Computed values

When a surface Mo atom (bonded to 2 O and 10 Mo, and to Cl of the adsorbate; 1.1 Å below the adsorbate-free surface's top heavy atom) beside reacted MoOCl4 (split into Cl3MoO (on Mo and O) and Cl (on Mo)) on Mo(110), with half a layer of O in threefold hollows (2×1) (coverage 0.89 per nm²) is calculated with PBEsol ΔSCF on r2SCAN+rVV10 geometries (remark: its lab check passed, but had no case like this; other products may be lower), the core-level Mo 3d5/2 binding energy (from the Fermi level, calibrated to one measured line) is 228.29 eV and the core-level Mo 3d5/2 binding-energy shift (relative to the substrate's own line) is 0.40 eV.
We ran PBEsol ΔSCF on r2SCAN+rVV10 geometries on a Mo atom (in C8H27MoN4; bonded to 4 N, and to O of the surface) of reacted Mo(NMe2)4 (turned into C8H27MoN4 (with H3 from the slab, on O)) on TiN(111) slab capped by a complete O plane in place of the next N plane, with one O–H bond per three capping O atoms (at a coverage of 1.08/nm²) (remark: its lab check passed, but had no case like this; an idealized termination; its calibration, in a metal, may not carry over; other products may be lower; less sure for a transition metal in a compound) and found that its core-level Mo 3d5/2 binding energy (from the Fermi level, calibrated to one measured line) is 227.76 eV.